First-principles data

Q: What does RPBE//r2SCAN+rVV10 give for the reaction OH* + aniline → NHPh* + H2O (surface group's replacement) on hydroxylated monoclinic ZrO2(-111), with 4.5 bridging OH per nm² (1.33 nm² cell) (remark: not checked against measurements)?
A: The E_ads before reaction (negative = bound) is -0.14 eV.